DFT results

formula	symmetry	system	functional	remark	result
TaW2ReSe8	Pmm2	-	HSE06+D3(BJ)	doubtful: the cells may be in different spin or electronic states, so their differences needn't come from the stated change	electronic DOS in a window of about ±0.4 eV centered on the Fermi energy 0.206 states/eV per atom
Sn2GeSi	Cm	neutral Ge-site vacancy (next to 4 Sn), 24-atom supercell	optB88-vdW	-	electronic DOS in a window of about ±0.4 eV centered on the Fermi energy 0.212 states/eV per atom
ScNi2P2	I4/mmm	neutral Ni antisite on the Sc site, 25-atom supercell	DFT (LDA)	-	electronic DOS in a window of about ±0.4 eV centered on the Fermi energy 0.447 states/eV per atom
Mo2V2S7Se	P1	Ta on the Mo site (next to 5 S and 1 Se), 1 out of 4	GAM	-	electronic DOS in a window of about ±0.4 eV centered on the Fermi energy 0.556 states/eV per atom; near-EF spin polarization -7.90 %; total magnetic moment per cell 2.106 Bohr magnetons; maximum local spin moment 0.625 Bohr magnetons
Y2Ni4GeAs3	P-4m2	-	DFT (r2SCAN)	-	electronic DOS in a window of about ±0.4 eV centered on the Fermi energy 0.471 states/eV per atom
CuCd6InO8	P-42m	Na substituting for Cd (site 3 of 3), 1 in 12	N12	-	electronic DOS in a window of about ±0.4 eV centered on the Fermi energy 0.243 states/eV per atom; near-EF spin polarization -51.21 %; total magnetic moment per cell 1.314 Bohr magnetons; maximum local spin moment 0.399 Bohr magnetons
Mg3Y3Ir2Zn	P31m	neutral Y-site vacancy, 27-atom supercell	MS-PBEl	-	electronic DOS in a window of about ±0.4 eV centered on the Fermi energy 0.618 states/eV per atom
L10 VIr	P4/mmm	Rh substituting for Ir, 1 in 16	HSE03	doubtful: the cells may differ in a second way, such as a distortion that only some of them made, so their differences needn't come from the stated change	electronic DOS in a window of about ±0.4 eV centered on the Fermi energy 0.704 states/eV per atom
Pd2CuIn	P3m1	-	DFT-PBEsol	-	electronic DOS in a window of about ±0.4 eV centered on the Fermi energy 0.586 states/eV per atom
cubic perovskite BaNbO3	Pm-3m	Ge substituting for Nb, 1 in 8	r2SCAN+SOC	doubtful	electronic DOS in a window of about ±0.4 eV centered on the Fermi energy 0.269 states/eV per atom
La2Rh4ZnGe3	P-4m2	neutral La vacancy, 30-atom cell	DFT (r2SCAN)	-	electronic DOS in a window of about ±0.4 eV centered on the Fermi energy 0.530 states/eV per atom
La5Pd5Zn2	C2/m	-	DFT (r2SCAN)	-	electronic DOS in a window of about ±0.4 eV centered on the Fermi energy 0.625 states/eV per atom